r²SCAN predicts that a (100)-oriented surface of Co1 Fe1 Ga1 Ti1 (F-43m, No. 216) (outermost layer TiGa, subsurface FeCo) has a work function φ of 4.0 eV.

r²SCAN predicts that a (100)-oriented surface of full-Heusler Co2CrGa (outermost layer CrGa, subsurface 2 Co) has a work function φ of 4.0 eV.

r²SCAN gives the (21-34) surface of HfNb3O6 (R-3) (ending in HfNb3O6 over HfNb3O6) a work function φ of 2.9 eV.

r²SCAN predicts that a (0001)-oriented surface of Co1 Ge1 Mn1 (P3m1, No. 156) (outermost layer Mn, subsurface Co) has a work function φ of 2.9 eV.